Calculated properties

rev-vdW-DF2 gives O2 Pt1 Zn1 (space group P4/nmm) a volume of 12 A^3/atom.